Simulation summary

optB88-vdW//rev-vdW-DF2 predicts that an adlayer of NH on Hf/N-terminated HfN(100) (1.03 nm² cell) (remark: not checked against measurements; the surface itself rearranges; the program warned about an electronic state) has an integral formation energy per adsorbate at 3.9 nm⁻², NH₃(g)/H₂(g) references of -0.42 eV.